DFT results

At the GGA-PBEsol level, ordered Zr3In0.5Al0.5 (Pm-3) shows a ΔEf of -0.27 eV per atom.